Calculated properties

According to r²SCAN+rVV10, SiMe3(NMe2) adsorbed on bare GaAs(110) (coverage 0.74 per nm², intact) has a net Bader charge of the adsorbate of 0.07 e and an adsorption-induced vacuum level shift of -1.01 eV.
At the r²SCAN+rVV10 level, atomic H adsorbed on AlN(0001) where three quarters of the top Al atoms bear NH2 and one quarter bear NH3 (coverage 1.00 per nm²) (remark: the program warned about an electronic state; a self-trapped state could be lower; the gap nearly closes, so it's sensitive to the cell and method; the slab has an unscreened polarization field) shows a net Bader charge of the adsorbate of 0.45 e, an adsorption-induced vacuum level shift of -1.64 eV and an absolute Hirshfeld spin moment of the adsorbate of 0.01 μ_B.
At the r²SCAN+rVV10 level, HNEtMe adsorbed on Si0.5Ge0.5(100)-(2×1), with one H on each dimer atom (coverage 0.82 per nm², intact) (remark: one random arrangement of the alloy) shows a net Bader charge of the adsorbate of 0.00 e and an adsorption-induced vacuum level shift of -0.33 eV.
According to rev-vdW-DF2, CH3N(CH)CH3(ads) on CoAl(110) with Al/Co termination (remark: some starts fell apart, so it may be short-lived) has a net Bader charge of the adsorbate of -0.75 e, a work function change upon adsorption at one adsorbate per 0.91 nm² of -0.90 eV and a highest harmonic wavenumber of the adsorbate of 3022 cm⁻¹.